Computed values

crystal & space group & case & functional & remark & result \\
\hline
Nb2Al & P63/mmc & neutral Al(Nb) center (11-fold site), 36-atom cell & DFT (PBEsol) & - & electronic density of states near the Fermi level (within about 0.4 eV) 0.685 states/eV per atom \\
Ti3CN2 & Immm & neutral Ti vacancy (site 1 of 2), 30-atom cell & WC & - & electronic density of states near the Fermi level (within about 0.4 eV) 0.267 states/eV per atom \\
PtBaP & P213 & Te(P) center, 12.5% Te & DFT (PBE) & - & electronic density of states near the Fermi level (within about 0.4 eV) 0.406 states/eV per atom \\
SnRuBa2O6 & Fm-3m & - & DFT (r2SCAN) & doubtful & electronic density of states near the Fermi level (within about 0.4 eV) 0.344 states/eV per atom; spin polarization near EF -83.82 % \\
Ga4N3P & P3m1 & - & DFT (r2SCAN) & - & electronic density of states near the Fermi level (within about 0.4 eV) 0.045 states/eV per atom \\
D03 WTa3 & - & - & rSCAN & - & electronic density of states near the Fermi level (within about 0.4 eV) 0.992 states/eV per atom; alloy formation energy referenced to the Im-3m phases of tantalum and tungsten -43.47 meV atom⁻¹ \\
LiTi2O4 & I41/amd & Ag substituting for Li, 1 in 4 & GFN1-xTB (tight binding) & - & electronic density of states near the Fermi level (within about 0.4 eV) 0.547 states/eV per atom \\
Ti4Si3Ge & Fmmm & neutral Va(Ge) center, 32-atom cell & DFT (PBEsol) & - & electronic density of states near the Fermi level (within about 0.4 eV) 0.693 states/eV per atom \\
SbTaS2Se2 & P-6m2 & I(S) center, 12.5% I & PBE+D3(BJ) & - & electronic density of states near the Fermi level (within about 0.4 eV) 0.537 states/eV per atom \\
IrWO4 & I41md & Sb(Ir) center, 12.5% Sb & DFT (PBE) & - & electronic density of states near the Fermi level (within about 0.4 eV) 0.477 states/eV per atom \\
HfNbTi2O8 & Cmm2 & - & DFT (PBEsol) & - & electronic density of states near the Fermi level (within about 0.4 eV) 0.347 states/eV per atom; spin polarization near EF 37.49 %; largest atomic spin magnetic moment 0.278 μ_B \\
Co2Mo & Fd-3m & Pt(Co) center, 1 in 16 & DFT (PBEsol) & - & electronic density of states near the Fermi level (within about 0.4 eV) 1.566 states/eV per atom; spin polarization near EF -13.76 %; largest atomic spin magnetic moment 0.507 μ_B \\
Ta2AgCu3 & P3m1 & neutral Cu-on-Ag antisite, 24-atom cell & DFT (PBEsol) & - & electronic density of states near the Fermi level (within about 0.4 eV) 0.565 states/eV per atom \\
PtBaSi3 & I4mm & - & DFT (PBEsol) & - & electronic density of states near the Fermi level (within about 0.4 eV) 0.319 states/eV per atom \\
ZrS & Pmmn & under +1% of biaxial strain in the (100) plane & DFT (PBEsol) & - & electronic density of states near the Fermi level (within about 0.4 eV) 0.612 states/eV per atom \\
WNbS2Se2 & P-6m2 & neutral Li(i) center, 24-atom cell & PBE+D3(BJ) & - & electronic density of states near the Fermi level (within about 0.4 eV) 0.331 states/eV per atom \\
Ta4ZrC5 & R-3m & Mn(Zr) center, 1 in 4 & DFT (PBE) & - & electronic density of states near the Fermi level (within about 0.4 eV) 0.319 states/eV per atom; spin polarization near EF 3.63 %; total spin magnetic moment of the cell 2.587 μ_B; largest atomic spin magnetic moment 2.502 μ_B \\
Au3La2Sb & Pmm2 & neutral Va(Sb) center, under +1% of biaxial strain in the (001) plane (on the ordered crystal's own axes), 24-atom cell & WC & - & electronic density of states near the Fermi level (within about 0.4 eV) 0.609 states/eV per atom \\
Nb3HfC4 & R-3m & Zr(Hf) center, 1 in 4 & DFT (PBE) & - & electronic density of states near the Fermi level (within about 0.4 eV) 0.336 states/eV per atom \\
VNbB4 & Immm & - & WC & - & electronic density of states near the Fermi level (within about 0.4 eV) 0.378 states/eV per atom \\
Pd3Pt3GeSi2 & Amm2 & Cd(Pd) center (11-fold site), 16.7% Cd & DFT (PBEsol) & - & electronic density of states near the Fermi level (within about 0.4 eV) 0.186 states/eV per atom \\
Si7C & P-43m & N(Si) center (next to 1 C), 1 in 28 & RPBE & doubtful & electronic density of states near the Fermi level (within about 0.4 eV) 0.127 states/eV per atom \\
NbTaC2 & Pmma & Sn(Nb) center, 1 in 8 & DFT (PBE) & - & electronic density of states near the Fermi level (within about 0.4 eV) 0.380 states/eV per atom \\
RuAl & R-3m & - & DFT (PBEsol) & - & electronic density of states near the Fermi level (within about 0.4 eV) 0.724 states/eV per atom; orientationally averaged unscreened plasma frequency 7.893 eV; ħω_p,ab 7.896 eV; Drude ħω_p (c-axis component) 7.888 eV; bulk resistivity × MFP, directional mean 5.502 10⁻¹⁶ Ω m²; product of resistivity and electron mean free path in the ab plane 5.517 10⁻¹⁶ Ω m² \\